Computed values

Ca₃SbBO₃ [P6₃/mmc, No. 194]
functional: DFT (r2SCAN)
theoretical Kane energy E_P of the lowest direct interband transition: 1.86 eV